Calculated properties

- triclinic sodium lithium tungsten oxide (Na₃LiWO₅) (space group P1̄, triclinic): DFT-r2SCAN (remark: without LO-TO splitting) top optical phonon 825 cm⁻¹
- rhombohedral calcium cadmium chloride (CaCdCl₄) (space group R3̄m, rhombohedral): r²SCAN+rVV10 volume 26.0 Å³ per atom
- orthorhombic bismuth tungsten oxide (Bi₂WO₆) (space group Fmm2, orthorhombic): DFT-HSE06 static permittivity 31.5 [experimental value: Bi2WO6 (russellite, Pca21): static permittivity = 60 (298 K)]
- B19 WIr: DFT-r2SCAN energy of formation -0.30 eV per atom
- triclinic Tc₄O₁₁F₆ (space group P1̄, triclinic): DFT-HSE06 calculated least direct gap 2.28 eV
- hexagonal Y-Ag-Sn compound YAgSn (space group P6₃mc, hexagonal): DFT-r2SCAN share of sunlight that a flat surface absorbs 50 %, plasmonic quality −ε1/ε2 at 633 nm 0.00, reflectance at 633 nm 59 %, transmittance of daylight through a film 10 nm thick 18 %, contrast of the reflectance between polarisations at 633 nm 5 points, mean ε2 of the transitions between bands from 800 to 2500 nm 11.8
- hexagonal scandium zirconium aluminum carbide (Sc₂ZrAlC₂) (space group P6₃/mmc, hexagonal): DFT-PBEsol energy of formation -0.61 eV per atom
- trigonal SrAlSiH (space group P3m1, trigonal), temperature: 600, doping: 20: a relaxation time of 10 fs in r²SCAN with spin-orbit coupling peak power factor with electrons at 600 K for 10 fs 44.3 μW/(cm K²), peak power factor with holes at 600 K for 10 fs 24.3 μW/(cm K²)
- trigonal lithium scandium selenide (LiScSe₂) (space group P3̄m1, trigonal): DFT-r2SCAN energy of formation -1.75 eV per atom
- monoclinic rubidium niobium vanadium oxide (Rb₂NbVO₆) (space group P2₁/m, monoclinic): DFT-r2SCAN energy of formation -2.58 eV per atom
- KCd4SbP2 (space group R-3m): r²SCAN+rVV10 net moment 0.00 μB per atom
- Zr2NbP3 (space group P63/mmc), wavelength: 633, thickness: 10: PBEsol, for the best-conducting or the mean polarisation (remark: above a zero of ε1 at 2.81 eV that is too damped to count) energy of the lowest plasmon for the best-conducting or the mean polarisation 19.26 eV